DFT results

## Br_Si in MoSi2(112) (tetragonal phase, Si termination, depth 2.5 Å)
r²SCAN+rVV10 on rescaled rev-vdW-DF2 geometries results
remark: the same calculation in rev-vdW-DF2 missed its lab check on pure metals
substitution energy of Br for Si (Br referenced to gas-phase HBr minus ½ H2, Si to solid Si): 3.97 eV
E_segr from a like site at 4.4 Å depth to this site (negative if exothermic): -0.09 eV

## Si-terminated NbSi2(10-12) slab with Ru substituted at one Si site 0.4 Å below the surface
RPBE on rescaled rev-vdW-DF2 geometries results
remark: the same calculation in rev-vdW-DF2 missed its lab check on pure metals
E_sub (Ru replacing Si, solid Ru and Si as references): 1.37 eV
E_segr from a like site at 4.1 Å depth to this site (negative if exothermic): -0.41 eV

## Ga in place of one Si atom 1.5 Å below the Si-terminated IrSi(011) surface, axes b < a < c
RPBE on rescaled rev-vdW-DF2 geometries results
remark: the same calculation in rev-vdW-DF2 missed its lab check on pure metals
substitution energy of Ga for Si (Ga referenced to gas-phase GaH3 minus 3/2 H2, Si to solid Si): -0.19 eV
E_segr from a like site at 4.5 Å depth to this site (negative if exothermic): 0.02 eV

## Ag_Al in RhAl(110) (Al/Rh-terminated, site depth 2.2 Å)
rev-vdW-DF2 results
remark: this method missed its lab check on pure metals
E_sub (Ag replacing Al, solid Ag and Al as references): 2.99 eV
E_segr from a like site at 4.3 Å depth to this site (negative if exothermic): 0.23 eV

## single substitutional Al impurity in the surface plane of Rh(111)
r²SCAN+rVV10 on rescaled rev-vdW-DF2 geometries results
remark: the same calculation in rev-vdW-DF2 missed its lab check on pure metals; the slab may have a lower magnetic state
E_sub (Al replacing Rh, solid Al and Rh as references): -2.17 eV
E_segr from a like site at 4.3 Å depth to this site (negative if exothermic): -0.42 eV

## one Br atom filling a single Sc vacancy 0.2 Å beneath the Al/Sc-terminated (111) facet of Al3Sc, structural relaxation displaces bromine from the site
BEEF-vdW on rescaled rev-vdW-DF2 geometries results
remark: the same calculation in rev-vdW-DF2 missed its lab check on pure metals
substitution energy of Br for Sc (Br referenced to gas-phase HBr minus ½ H2, Sc to solid Sc): 0.69 eV
E_segr from a like site at 4.9 Å depth to this site (negative if exothermic): -4.14 eV

## P in place of one Ti atom in the top plane of the Si/Ti-terminated C54-TiSi2(131) surface, lattice parameters a < b < c
BEEF-vdW on rescaled rev-vdW-DF2 geometries results
remark: the same calculation in rev-vdW-DF2 missed its lab check on pure metals; metastable, as the impurity lies lower away from the site
substitution energy of P for Ti (P referenced to gas-phase PH3 minus 3/2 H2, Ti to solid Ti): 1.03 eV
E_segr from a like site at 4.6 Å depth to this site (negative if exothermic): -2.58 eV

## O in place of one Sc atom 2.6 Å below the Sc-terminated ScSi(010) surface, axes c < a < b, O relaxes off the site
r²SCAN+rVV10 on rescaled rev-vdW-DF2 geometries results
remark: the same calculation in rev-vdW-DF2 missed its lab check on pure metals
O_Sc defect formation energy with chemical potentials from gas-phase H2O minus H2 for O and the elemental solid for Sc: 2.13 eV
E_segr from a like site at 4.8 Å depth to this site (negative if exothermic): -0.19 eV

## F in place of one Ru atom 2.1 Å below the Al/Ru-terminated RuAl(110) surface, F relaxes off the site
RPBE on rescaled rev-vdW-DF2 geometries results
remark: the same calculation in rev-vdW-DF2 missed its lab check on pure metals
substitution energy of F for Ru (F referenced to gas-phase HF minus ½ H2, Ru to solid Ru): 2.25 eV
E_segr from a like site at 4.2 Å depth to this site (negative if exothermic): -0.51 eV

## Al_Si in Ti5Si3(0001) (Si/Ti-terminated, site depth 2.6 Å)
BEEF-vdW on rescaled rev-vdW-DF2 geometries results
remark: the same calculation in rev-vdW-DF2 missed its lab check on pure metals
E_sub (Al replacing Si, solid Al and Si as references): 1.24 eV
E_segr from a like site at 5.1 Å depth to this site (negative if exothermic): -0.07 eV

## Si in place of one N atom 0.8 Å below the N-terminated ε-TaN(10-11) surface, structural relaxation displaces silicon from the site
r²SCAN+rVV10 on rescaled rev-vdW-DF2 geometries results
remark: the same calculation in rev-vdW-DF2 missed its lab check on pure metals
substitution energy (Si taken from solid Si, N returned to gaseous NH3 minus 3/2 H2): 1.56 eV
E_segr from a like site at 4.8 Å depth to this site (negative if exothermic): -4.37 eV

## Br in place of one Mo atom 4.0 Å below the stepped Mo(321) surface
rev-vdW-DF2 results
remark: this method missed its lab check on pure metals
substitution energy of Br for Mo (Br referenced to gas-phase HBr minus ½ H2, Mo to solid Mo): 3.47 eV

## P in place of one Ni atom 0.1 Å below the Ni/Si-terminated NiSi(010) surface, axes b < a < c, P relaxes off the site
BEEF-vdW on rescaled rev-vdW-DF2 geometries results
remark: the same calculation in rev-vdW-DF2 missed its lab check on pure metals; metastable, as a structure with a displaced host atom lies lower
E_f(P_Ni) vs. PH3(g) − 3/2 H2(g) and FM solid Ni: 0.10 eV
E_segr from a like site at 5.0 Å depth to this site (negative if exothermic): -2.61 eV

## Mo on Ru's site in amorphous Ru50Ta50, mean over sites
PBEsol on r²SCAN geometries results
remark: not checked against measurements; a learned potential made the glass; only 2 sites gave a value
substitution energy relative to bulk Mo and bulk Ru: 0.66 eV

## Ge in place of one Si atom 3.1 Å below the Ni-terminated δ-Ni2Si(100) surface, axes b < a < c
rev-vdW-DF2 results
remark: this method missed its lab check on pure metals; the clean slab may be magnetic
E_sub (Ge replacing Si, solid Ge and Si as references): 0.75 eV

## F_Al defect 5.5 Å beneath the Al-terminated (110) surface of γ-TiAl, F ends up off the lattice site after optimization, indexed with 4 atoms per unit cell
RPBE on rescaled rev-vdW-DF2 geometries results
remark: the same calculation in rev-vdW-DF2 missed its lab check on pure metals
substitution energy of F for Al (F referenced to gas-phase HF minus ½ H2, Al to solid Al): 2.03 eV